First-principles data

Crystal	Space group	Theory	Remark	Formation energy [eV atom⁻¹]
B2BaCPt2	I4/mmm	r²SCAN	-	-0.46
As4O4Se3	Amm2	r²SCAN+D3(BJ)	doubtful: it includes the strain energy of another functional's geometry	-0.38
Ge3O4	P21/c	optB86b-vdW	doubtful: it includes the strain energy of another functional's geometry	-1.57
SrPt3Al2	P6/mmm	SCAN	-	-1.29
HfZrNi4B4	Cmmm	OFR2	doubtful: it includes the strain energy of another functional's geometry	-0.68
eta-N2Ti3	R-3m	SevenNet-0 (machine-learned potential)	-	-1.28
strontium tin sulfide (Sr2SnS3)	C2/c	GGA-PBEsol	-	-1.62
ClKLi2Se	I4mm	SCAN+rVV10	-	-1.69
Sr-Cu-Pd-Al compound Sr2CuPdAl6	Amm2	PET-MAD-S 1.6 (machine-learned potential)	-	-0.44
potassium zirconium fluoride (KZrF5)	Immm	GGA-PBEsol	-	-3.53
Al3As2P	P63mc	PET-MAD-S 1.6 (machine-learned potential)	-	-0.64
Ba4OP	P2/m	GGA-PBEsol	-	-1.20